WSTe (P-3m1) | LDA (remark: without LO-TO splitting) | top optical phonon 405 cm⁻¹
N2ScY (P4/mmm, No. 123), cell parameters taken from ScInN2 | SevenNet-l3i5 (machine-learned potential) (remark: without LO-TO splitting) | top optical phonon 531 cm⁻¹